DFT results

Task: estimate the rev-vdW-DF2 result for the band of the rock of CH3 bonded to three Mo (mixed with the symmetric Mo-C stretch of CH3 bonded to three Mo; the lower in wavenumber of 2 such; one mode per cell) at the reacting site before the step Me* → CH2* + H* (earlier: Me is adsorbed alone) on clean (110) surface of molybdenum (1.1 nm² cell) (remark: such values missed their lab check in r2SCAN+rVV10).
Answer: band position (harmonic approximation) 442 1/cm

Q: What does PW6B95-D3(BJ)//ωB97X-D3(BJ) give for the gas-phase oxidative addition of SiHCl₃ to RhH(CO)₃ to form RhH₂(SiCl₃)(CO)₃ (remark: the same calculation in ωB97M-V missed its lab check on activation energies)?
A: The ΔH‡(298 K) relative to separated reactants on the singlet surface is -7.9 kJ mol⁻¹.